Simulation summary

Q: What does DFT-r2SCAN give for LaPt6B2 (space group P6/mmm)?
A: The net magnetic moment μ is 0.00 μ_B/atom.

Q: What does r²SCANh give for antifluorite Mg2C?
A: The net magnetic moment μ is 0.00 μ_B/atom.

Q: What does DFT-r2SCAN give for ordered Zr0.875Ti0.125TaC2 (space group P-1)?
A: The net magnetic moment μ is 0.00 μ_B/atom.

Task: estimate the DFT-r2SCAN result for Rb2MgSnTe4 (space group I-42m).
Answer: net magnetic moment μ 0.00 μ_B/atom

Q: What does DFT-HSE06 give for Fe2MgO4 (space group Imma)?
A: The net magnetic moment μ is 0.00 μ_B/atom.
Experimentally, Fe2MgO4 (spinel, Fd-3m) has a saturation moment per atom of 0.157 μB (extrapolated to 0 K).

Q: What does r²SCAN+rVV10 give for TaCuF6 (space group R-3)?
A: The net magnetic moment μ is 0.00 μ_B/atom.

Q: What does DFT-r2SCAN give for Mg5Sr (space group P6/mmm)?
A: The net magnetic moment μ is 0.00 μ_B/atom.

Task: estimate the DFT-r2SCAN result for BaBiHf7O16 (space group P1).
Answer: net magnetic moment μ 0.04 μ_B/atom

Q: What does DFT-r2SCAN give for Hf4N3 (space group R3m)?
A: The net magnetic moment μ is 0.10 μ_B/atom.

Q: What does r²SCANh give for Zn8PbGe3Si4P16 (space group I-4)?
A: The net magnetic moment μ is 0.00 μ_B/atom.

Q: What does DFT-r2SCAN give for KAsS2 (space group Cc)?
A: The net magnetic moment μ is 0.00 μ_B/atom.

Q: What does r²SCANh give for SnZn16Hg7Mg8S32 (space group P-42m)?
A: The net magnetic moment μ is 0.00 μ_B/atom.

Task: estimate the r²SCAN+rVV10 result for CNSF5 (space group Pnma).
Answer: net magnetic moment μ 0.00 μ_B/atom

Q: What does DFT-r2SCAN give for Sr6Ga3O (space group Cmc21)?
A: The net magnetic moment μ is 0.00 μ_B/atom.

Q: What does DFT-r2SCAN give for FeScB4 (space group Pbam)?
A: The net magnetic moment μ is 0.00 μ_B/atom.

Task: estimate the r²SCAN+rVV10 result for PrLuSe3 (space group Cmcm) (remark: 4f moments left out).
Answer: net magnetic moment μ 0.00 μ_B/atom